First-principles data

Calculations on IrRe$_3$ [No. 221] with MS2 (remark: doubtful) yield a density of states within about 0.2 eV of the Fermi level of 0.676 states/eV per atom and a mean Fermi velocity of 5.562 10⁵ m/s. With r2SCAN, we obtain for BaCdGa$_2$Zn [No. 44] (on the lattice of BaZnInGa2) a density of states within about 0.2 eV of the Fermi level of 0.391 states/eV per atom, a shear modulus (Hill average) of 29.81 GPa, a Young's modulus (Hill average) of 73.75 GPa, a Poisson's ratio (Hill average) of 0.237, a longitudinal speed of sound in a polycrystal of 3.692 km/s and a transverse speed of sound in a polycrystal of 2.168 km/s. Calculations on CoNi3Sn2 [P-3m1] with HISS yield a density of states within about 0.2 eV of the Fermi level of 0.437 states/eV per atom. With SCAN, we obtain for Sn2S3Te [P3m1] (-1.5% uniaxial strain along [1-100]) a density of states within about 0.2 eV of the Fermi level of 0.249 states/eV per atom.